First-principles data

[PET-OMat-S (machine-learned potential)] NiWAs2 (P63/mmc), on the lattice of NiWP2: B0 = 297 GPa
[PET-MAD-S 1.6 (machine-learned potential)] Rb2PdSSe (Cm): B0 = 33 GPa